Calculated properties

formula, symmetry, system, method, remark, result
InZn₃Pt₄Mg₄, P4̄3m, -, vdW-DF-cx, doubtful, density of electronic states g(E) within roughly 0.4 eV on either side of the Fermi level 0.370 states/eV per atom
TiZrSe₃Te, Pm, -, r2SCAN+D3(BJ), -, density of electronic states g(E) within roughly 0.4 eV on either side of the Fermi level 0.293 states/eV per atom
V₃Ta₂TiC₃, P3m1, "nitrogen at the carbon position (N_C) (site 2 of 3), with 8.33% nitrogen", DFT-PBEsol, -, density of electronic states g(E) within roughly 0.4 eV on either side of the Fermi level 0.638 states/eV per atom
GaZn₃Ni₄, Pmma, "neutral gallium vacancy (V_Ga), cell size N_atoms = 32", DFT-HSE06, -, density of electronic states g(E) within roughly 0.4 eV on either side of the Fermi level 0.313 states/eV per atom
Al₂CuAg₃, P3m1, "gallium at the aluminum position (Ga_Al) (site 2 of 2), 1 out of 8", OFR2, -, density of electronic states g(E) within roughly 0.4 eV on either side of the Fermi level 0.292 states/eV per atom
L21 GaMnCo₂, -, "germanium at the gallium position (Ge_Ga), 1 out of 8", DFT-PBEsol, -, density of electronic states g(E) within roughly 0.4 eV on either side of the Fermi level 0.641 states/eV per atom; degree of spin polarisation around EF 61.20 %; net spin magnetization integrated over the cell 33.47 μ_B; maximum local spin moment 2.747 μ_B
InAu₅Ca₄, P4/mmm, -, DFT-HSE06, -, density of electronic states g(E) within roughly 0.4 eV on either side of the Fermi level 0.470 states/eV per atom
In₇Pd₃, Im3̄m, -, AM05, -, density of electronic states g(E) within roughly 0.4 eV on either side of the Fermi level 0.233 states/eV per atom
Y₃SeS₂, P3̄m1, -, DFT (LDA), -, density of electronic states g(E) within roughly 0.4 eV on either side of the Fermi level 0.454 states/eV per atom
GaV₃N, Cmcm, "neutral gallium antisite on the vanadium site (Ga_V) (site 2 of 2), cell size N_atoms = 30", rev-vdW-DF2, -, density of electronic states g(E) within roughly 0.4 eV on either side of the Fermi level 0.720 states/eV per atom
CuPt₅, Pm, -, DFT-r2SCAN, -, density of electronic states g(E) within roughly 0.4 eV on either side of the Fermi level 1.314 states/eV per atom
Zr4AuSnC2, P-6m2, "neutral C interstitial, 32-atom cell", DFT-PBEsol, -, density of electronic states g(E) within roughly 0.4 eV on either side of the Fermi level 0.447 states/eV per atom
Ni₄PtCo₄, I4/mmm, "neutral cobalt vacancy (V_Co), cell size N_atoms = 27", DFT-PBEsol, -, density of electronic states g(E) within roughly 0.4 eV on either side of the Fermi level 1.146 states/eV per atom; degree of spin polarisation around EF -55.26 %; net spin magnetization integrated over the cell 27.28 μ_B; maximum local spin moment 1.831 μ_B
AgPd₃Se₆, R3, "neutral selenium antisite on the palladium site (Se_Pd) (site 2 of 3), cell size N_atoms = 40", DFT-HSE06, -, density of electronic states g(E) within roughly 0.4 eV on either side of the Fermi level 0.355 states/eV per atom
Ir₃HfB₄, P6₃/m, "neutral iridium antisite on the hafnium site (Ir_Hf), cell size N_atoms = 32", DFT (LDA), -, density of electronic states g(E) within roughly 0.4 eV on either side of the Fermi level 0.261 states/eV per atom
Al₂ZnPd₄La, R3̄m, "neutral zinc antisite on the aluminum site (Zn_Al), cell size N_atoms = 32", vdW-DF-C09, -, density of electronic states g(E) within roughly 0.4 eV on either side of the Fermi level 0.474 states/eV per atom
Co₂HfP₂, P3̄m1, -, r2SCAN+rVV10, -, density of electronic states g(E) within roughly 0.4 eV on either side of the Fermi level 0.671 states/eV per atom
Nb₂TiSnS₈, C2, "silver at the tin position (Ag_Sn), 1 out of 4", HSE06+D3(BJ), "doubtful: the cells may differ in a second way, such as a distortion that only some of them made, so their differences needn't come from the stated change", density of electronic states g(E) within roughly 0.4 eV on either side of the Fermi level 0.204 states/eV per atom
Pd₁₂Mn₃Sb, P4/mmm, "neutral palladium vacancy (V_Pd) (site 1 of 5), cell size N_atoms = 32", DFT-PBEsol, -, density of electronic states g(E) within roughly 0.4 eV on either side of the Fermi level 0.816 states/eV per atom; degree of spin polarisation around EF 12.69 %; net spin magnetization integrated over the cell 26.97 μ_B; maximum local spin moment 3.994 μ_B
In₃AgTi₁₂, P4/mmm, "neutral silver antisite on the indium site (Ag_In) (site 2 of 2), cell size N_atoms = 32", DFT-r2SCAN, -, density of electronic states g(E) within roughly 0.4 eV on either side of the Fermi level 1.282 states/eV per atom
CuPt₆Sb, Fm3̄m, -, GAM, -, density of electronic states g(E) within roughly 0.4 eV on either side of the Fermi level 0.750 states/eV per atom
V6Pd3NiAg2, C2/m, -, DFT-r2SCAN, -, density of electronic states g(E) within roughly 0.4 eV on either side of the Fermi level 0.962 states/eV per atom; G_Hill 70.72 GPa; VRH Young's modulus 188.1 GPa; formation energy referenced to the P4/mmm phases of V₂PdAg and V₂PdNi 7.802 meV atom⁻¹; Hill-averaged Poisson ratio 0.330; longitudinal wave speed cL in a polycrystal 5.580 km/s
A15 trimolybdenum silicide, Pm3̄n, "gallium at the molybdenum position (Ga_Mo), 1 out of 24", DFT-PBEsol, -, density of electronic states g(E) within roughly 0.4 eV on either side of the Fermi level 0.503 states/eV per atom
Nb2Mo6CN7, P3m1, -, BLYP, -, density of electronic states g(E) within roughly 0.4 eV on either side of the Fermi level 0.364 states/eV per atom
Zn₂Pd₉V, P4/mmm, "neutral palladium vacancy (Vac_Pd) (site 3 of 4), cell size N_atoms = 48", DFT-PBEsol, -, density of electronic states g(E) within roughly 0.4 eV on either side of the Fermi level 0.875 states/eV per atom
Hf3Zr3CN5, Pmm2, "neutral O interstitial, 24-atom cell", DFT-PBEsol, -, density of electronic states g(E) within roughly 0.4 eV on either side of the Fermi level 0.245 states/eV per atom
tantalum(IV) sulfide, R3̄m, -, DFT (LDA), -, density of electronic states g(E) within roughly 0.4 eV on either side of the Fermi level 0.473 states/eV per atom
Al₃Ag₂La, P6/mmm, -, r2SCAN+SOC, -, density of electronic states g(E) within roughly 0.4 eV on either side of the Fermi level 0.299 states/eV per atom
NiTiHf₂, P4/mmm, "niobium at the hafnium position (Nb_Hf), 1 out of 16", DFT-PBEsol, -, density of electronic states g(E) within roughly 0.4 eV on either side of the Fermi level 1.034 states/eV per atom
AlTiN, I4̄m2, "neutral titanium antisite on the aluminum site (Ti_Al), cell size N_atoms = 30", DFT-r2SCAN, "doubtful: the average over energy may be far from the value at the Fermi level itself, and can even change the other way", density of electronic states g(E) within roughly 0.4 eV on either side of the Fermi level 0.491 states/eV per atom
Nb4Mn4Ni4AlGa3, P-43m, -, DFT-PBEsol, -, density of electronic states g(E) within roughly 0.4 eV on either side of the Fermi level 0.865 states/eV per atom; formation energy referenced to the F4̄3m phases of NbMnNiAl and NbMnNiGa -0.080 meV atom⁻¹
La5Rh2Ge, Fmmm, -, optB86b-vdW, -, density of electronic states g(E) within roughly 0.4 eV on either side of the Fermi level 0.943 states/eV per atom